{"compound": "KMg4SbBi2", "space_group": "P4/mmm", "system": "uniaxial [001] strain of +1.6%", "method": "HSE06 hybrid DFT", "calculated energy band gap [eV]": 1.25}